Simulation summary

DLPNO-CCSD(T)/CBS//B3LYP-D4 plus ωB97M-V/SMD solvation run on splitting of the silicon model compound SiH2(SiH3)-SiH3 at the Si-Si bond by the H2F3⁻ anion in water, 3 additional explicit water molecules, 1 M etchant, associative mechanism (remark: this method missed its lab check; the change with temperature is unreliable) finished: log10 k (Eyring, per bond, k in s⁻¹, 80 °C, 1 M etchant) = -5.9